{"formula": "α-cristobalite SiO2(101) with 4.9 F atoms per nm²", "case": "ligand transfer F* + SnCl4 → Cl* + SnFCl3, which hands Cl to a top Si atom (originally bonded to 3 O and 1 F), surface area of 1.63 nm² per cell", "xc": "transition-state theory on RPBE//r2SCAN+rVV10", "remark": "r2SCAN+rVV10 missed its lab check on barriers", "log10 of the pseudo-first-order rate constant in s⁻¹ per free site, from the gas at 1 Torr and 150 °C": -27.4, "log10 of the pseudo-first-order rate constant in s⁻¹ per free site, from the gas at 1 Torr and 250 °C": -22.1, "log10 of the pseudo-first-order rate constant in s⁻¹ per free site, from the gas at 1 Torr and 350 °C": -18.4}
{"formula": "Ge(111), with one H on each top Ge atom", "case": "etch step I2(g) → I (on its neighbour I) + I (on the site's own Ge), with the surface's Ge-I parted (the first reaction of I2 near the Ge-Ge back bond of (*Ge)GeI3; once the site has reacted with 2 HI), 1.25 nm² cell", "xc": "transition-state theory on HSE06-D3(BJ)//r2SCAN+rVV10 with a ωB97M-V cluster correction", "remark": "r2SCAN+rVV10 missed its lab check on barriers; another bond may react more easily", "log10 of the pseudo-first-order rate constant in s⁻¹ per free site, from the gas at 1 Torr and 25 °C": -8.2, "log10 of the pseudo-first-order rate constant in s⁻¹ per free site, from the gas at 1 Torr and 250 °C": -3.6, "log10 of the pseudo-first-order rate constant in s⁻¹ per free site, from the gas at 1 Torr and 600 °C": -0.9, "log10(k/s⁻¹) from the adsorbed state at 25 °C": -7.5, "log10(k/s⁻¹) from the adsorbed state at 250 °C": 1.3, "log10(k/s⁻¹) from the adsorbed state at 600 °C": 6.0}